* Nb2AlC MAX phase (space group P63/mmc), Sb substituting for Nb, 1 in 16: DFT (r2SCAN) D(E) averaged from about 0.4 eV below to about 0.4 eV above EF 0.379 states/eV per atom
* tetragonal K₅PtAuO₂ (space group #123): r2SCAN+rVV10 computed width of the largest electronic gap close to EF 1.411 eV, computed electronic gap between occupied and empty levels 0.051 eV